Computed values

| crystal | symmetry | case | method | remark | result |
|---|---|---|---|---|---|
| BaHfSb₂O₈ | P3̄m1 | - | PBEsol | - | mean atomic volume 17.7 A^3/atom |
| Cu₂NiAl₃ | P4/mmm | - | HSE12s | - | mean atomic volume 12.7 A^3/atom |
| Mg₂TiGeSe₆ | R3 | - | HSE12s | - | mean atomic volume 22.3 A^3/atom |
| Co₃Zn | P6̄m2 | - | HSE06 | without LO-TO splitting | highest Γ-point phonon frequency 273 cm-1 |
| SnMoTe₄ | Cm | - | optPBE-vdW | - | electronic density of states near the Fermi level (within about 0.2 eV) 0.622 states/eV per atom |
| AgAl₃ | Pmmn | - | PET-OMAD-S (machine-learned potential) | - | mean atomic volume 16.2 A^3/atom |
| TaPd₂Al | P4/mmm | - | HSE06 | - | bulk modulus K 195 GPa |
| Na₃HF₂ | Immm | -0.8% uniaxial strain along [001] | GW (G0W0 from r2SCAN) | - | calculated band gap 8.50 eV |
| CaAgCuSi₂ | I4̄m2 | at 4.5 GPa | r2SCAN+SOC | - | mean atomic volume 16.8 A^3/atom |
| Mg₂NiO₃ | Immm | -1.5% uniaxial strain along [100], other dimensions held | PBEsol+DMFT | - | largest long-lived d-shell local moment in the paramagnetic state 1.879 μB; maximum equal-time d-shell moment 1.909 μB |
| TiPt₂Ge₃ | Pm | - | PBEsol | - | electronic density of states near the Fermi level (within about 0.2 eV) 0.512 states/eV per atom; Voigt–Reuss–Hill shear modulus 42.62 GPa; VRH Young's modulus 115.0 GPa; Drude plasma energy ħω_p averaged over directions 3.602 eV; bulk resistivity × MFP, directional mean 15.78 10⁻¹⁶ Ω m²; Poisson's ratio (Voigt–Reuss–Hill average) 0.350 |
| ZrSnO₄ | P2₁2₁2₁ | - | PBEsol | - | heat of formation -2.55 eV/atom |